{"formula": "CuSc3O6", "sg": "Cmmm", "xc": "r²SCAN", "total magnetic moment per atom [μ_B/atom]": 0.00}
{"formula": "SrCuSb2O5", "sg": "P-31m", "xc": "r²SCAN", "volume per atom [A^3/atom]": 16.0}
{"formula": "CrHfO5", "sg": "P-1", "xc": "r2SCAN+rVV10", "heat of formation [eV per atom]": -2.64}
{"formula": "HfWO5", "sg": "P-1", "xc": "r2SCAN+rVV10", "D_calc [g/cm³]": 8.71, "decomposition energy (negative if stable) [meV per atom]": 37, "E_coh [eV per atom]": 7.14}